DFT results

Within HSE06, the B_Si–Cr_i center in silicon-I (charge 0, spin 5/2, about C3v symmetry, nucleus: Cr with 1 B at 2.25 Å and 9 Si at 2.47 to 2.79 Å, part of the defect and with the most spin) (remark: transition-metal guests' couplings missed their lab check; the orbital term is left out, and may be large) is found to have a principal ⁵³Cr hyperfine value (smallest in size) of 16.6 MHz, a principal ⁵³Cr hyperfine value (middle in size) of 16.6 MHz, a principal ⁵³Cr hyperfine value (largest in size) of 16.7 MHz and a core-polarization part of the isotropic ⁵³Cr hyperfine coupling of 41.4 MHz.